With optPBE-vdW, we obtain for a (100)-oriented surface of SrMn₂C₂ [#139] (3.5 Å thick) a magnetic moment per atom of 0.5 μB per atom. With DFT-LDA, we obtain for Mn₂Pt₆Ni [#69] (remark: not the ground state) a magnetic moment per atom of 0.9 μB per atom. With r2SCAN meta-GGA, we obtain for MnPtSe₄ [#12] (remark: not the ground state) a magnetic moment per atom of 0.5 μB per atom. Calculations on a (110)-oriented film of FeCoAl₂ (thickness of about 8 Å, with substitution of the outermost Co by Ni) with DFT (PBEsol) yield a magnetic moment per atom of 0.2 μB per atom. Calculations on a (010)-oriented surface of Ag₂Cr₂SiS₆ [#12] (5.1 Å thick) with HSE12 (remark: not the ground state) yield a magnetic moment per atom of 0.5 μB per atom. Calculations on TiWCrCo₅ [#38] with DFT (PBEsol) yield a magnetic moment per atom of 0.2 μB per atom. With HISS, we obtain for PdPt3Ni6 [Pm] a magnetic moment per atom of 0.8 μB per atom. Calculations on a (100)-oriented film of YMnFeGe₂ (thickness of about 8 Å, with substitution of the outermost Mn by Re) with DFT (PBEsol) yield a magnetic moment per atom of 0.4 μB per atom. Calculations on a (100)-oriented surface of Ir₂Co₄Pt [#44] (3.9 Å thick) with DFT (PBEsol) yield a magnetic moment per atom of 1.2 μB per atom. With r2SCAN meta-GGA, we obtain for CrMo₂Co₅ [#65] (remark: doubtful) a magnetic moment per atom of 0.3 μB per atom. With DFT (PBEsol), we obtain for CoNiCu6 [R3m] a magnetic moment per atom of 0.3 μB per atom. Calculations on a (010)-oriented surface of MnBiO₄ [#65] (10.1 Å thick) with r2SCAN+rVV10 yield a magnetic moment per atom of 0.4 μB per atom. Calculations on a (110)-oriented surface of IrCoGa₂ [#123] (8.3 Å thick) with HSE06 hybrid DFT yield a magnetic moment per atom of 0.4 μB per atom. With r2SCAN meta-GGA, we obtain for the (11-20) surface of Co2AgCu [R3m] (5.2 Å film) a magnetic moment per atom of 1.0 μB per atom. Calculations on a (100)-oriented surface of ZrMn₂P₂ [#139] (3.8 Å thick) with PBEsol+SOC yield a magnetic moment per atom of 0.2 μB per atom. Calculations on a (11-20)-oriented surface of NiCu₅ [#164] (7.5 Å thick) with HSE06 hybrid DFT yield a magnetic moment per atom of 0.1 μB per atom. With HISS, we obtain for a (100)-oriented surface of Pd₂NiF₈ [#12] (8.9 Å thick) (remark: not the ground state; doubtful) a magnetic moment per atom of 0.2 μB per atom. Calculations on CeLuGa₂O₆ [#155] with MVS yield a magnetic moment per atom of 0.1 μB per atom. Calculations on Ir4Pt2Al3Co3 [I4/mmm] with r2SCAN meta-GGA (remark: doubtful: it relaxed to a cell whose proportions differ from the given one's by over 8%) yield a magnetic moment per atom of 0.6 μB per atom. With rev-vdW-DF2, we obtain for an atomically thin sheet of InSnCrF₆ [#143] (1 monolayer) a magnetic moment per atom of 0.3 μB per atom. Calculations on PrRu₂P₂ [#139] with HSE06 hybrid DFT yield a magnetic moment per atom of 0.4 μB per atom. Calculations on Co4Rh2Ni5 [P1] with r2SCAN meta-GGA yield a magnetic moment per atom of 1.2 μB per atom. Calculations on a (10-10)-oriented surface of CoNiGe [#189] (22.8 Å thick) with r2SCAN meta-GGA yield a magnetic moment per atom of 0.4 μB per atom. Calculations on Fe5CoPd3Pt [Pmm2] with DFT (PBEsol) yield a magnetic moment per atom of 1.7 μB per atom.